| Formula | Symmetry | System | Functional | Third-order force as a percentage of the second-order force for classical thermal displacements | Four-phonon share of heat-carrying phonon scattering in per cent | off-diagonal contribution to lattice thermal conductivity in percent |
|---|---|---|---|---|---|---|
| hexagonal Cr2Cs3Cl9 | P63/mmc | at 300 K | r2SCAN+U+rVV10 | 21 | 12 | 16 |
| Ba3LaBiS6 | R-3c | at 300 K | r2SCAN+rVV10 | 18 | 5 | 18 |